FePdPt₂ [#123] by DFT (LDA) (remark: doubtful) → mean Fermi velocity 2.565 10⁵ m/s, spin polarisation near the Fermi level -47.80 %
CdIn₂GeO₆ [#148] by DFT (r2SCAN) (remark: doubtful) → lattice thermal conductivity along the c axis at 300 K 6.124 W/(m K)
BaV₂PdO₈ [#147], +2% biaxial strain in (112̄0), no Poisson relaxation by DFT (r2SCAN) → static permittivity 12.8
ZnIr₂Te₄ [#227] by SCAN0 → calculated band gap 1.67 eV